DFT results

Task: estimate the r²SCAN+rVV10 result for antipolar orthorhombic (Pbca) ZrO2 with Ca on 3.12% of the cation sites and compensating vacancies on 1.56% of the O sites (clamped to the polar phase's (001) plane at +3% biaxial strain, in its own lowest orientation, one quasi-random Zr31CaO63 cell).
Answer: Q_Bader(Ca), mean 1.59 e, Q_Bader(Zr), mean 2.68 e and Q_Bader(O), mean -1.35 e